Within HSE06 hybrid DFT, gallium substituting for aluminum next to a copper interstitial in sapphire (Al<sub>2</sub>O<sub>3</sub>) (charge +2, spin 1/2, about C1 symmetry, nucleus: Cu with 6 O at 1.90 to 2.04 Å and 2 Al at 2.24 to 2.25 Å, part of the defect and with the most spin) (remark: transition-metal guests' couplings missed their lab check; much of the isotropic part may be the PAW potential's error; the orbital term is left out, and may be large) is found to have a ⁶³Cu principal hyperfine coupling constant (smallest in magnitude) of 311 MHz, a ⁶³Cu hyperfine A-tensor eigenvalue with the second-largest absolute value of -370 MHz, a principal value of A(⁶³Cu) with the largest magnitude of -649 MHz and a core-shell contribution to the ⁶³Cu isotropic HFCC of -212 MHz.

A Ga atom (bonded to 4 O; 3.58 Å from the defect) at an O vacancy holding one H (charge -1; as H on metal; the missing O was bonded to 4 Zn; nearest metals Zn at 1.6 Å, Zn at 1.7 Å, Zn at 1.7 Å, Zn at 2.2 Å and Zn at 3.5 Å) in amorphous gallium zinc oxide with an atomic Ga:Zn ratio of 1:5 was studied in r2SCAN meta-GGA (remark: not checked against measurements; a learned potential made the glass; metals trap two of the electrons, and in HSE06 such forms are almost never as stable as charge +1; without the cell's charged background, about 0.2 eV higher per unit of positive charge; with the core hole its sign may differ), where its Ga 1s XPS binding energy shift (initial-state approximation) referenced to the mean of all Ga sites in the defect-free film equals -0.12 eV and its Ga 1s binding energy shift in the initial-state approximation, relative to the same atom without the defect equals -0.10 eV.

Within PBEsol with a finer k-mesh on r2SCAN+rVV10 geometries, (0001)-oriented wurtzite ZnO between short-circuited carbon-terminated TiC(111) electrodes (8 cation layers thick, rock-salt TiC strained to match the film, abrupt interfaces, single domain) (remark: the same calculation in HSE06 missed its lab check; the electrode is strained by up to 5.7%; an electrode reconstructed; sensitive to the k-mesh; a band edge is near the Fermi level in r2SCAN+rVV10, so carriers may spill into the film) is found to have an electron Schottky barrier height with polarization pointing away from the interface of -1.37 eV, an E<sub>C</sub> − E<sub>F</sub> at the interface that the polarisation points towards of -0.33 eV, a hole barrier height for polarization directed away from the interface of 2.08 eV and a hole Schottky barrier height with polarization pointing toward the interface of 1.04 eV.

Pca2₁ Hf<sub>0.5</sub>Zr<sub>0.5</sub>O<sub>2</sub> with 12.5% Y on cation sites and 6.25% F on anion sites (zero stress, one Hf<sub>14</sub>Zr<sub>14</sub>Y<sub>4</sub>O<sub>60</sub>F<sub>4</sub> SQS supercell, best unconstrained minimum-energy path found for switching 32 f.u.) was studied in DFT-LDA (remark: not checked against measurements), where its ferroelectric switching barrier equals 31.2 meV per formula unit.